Calculated properties

## cubic strontium nickelate (SrNiO3) (space group Pm-3m, cubic)
r2SCAN, for the best-conducting or the mean polarisation results
remark: above a zero of ε1 at 2.94 eV that is too damped to count
energy of the first plasmon for the polarisation of highest conductivity or averaged over polarisations: 5.30 eV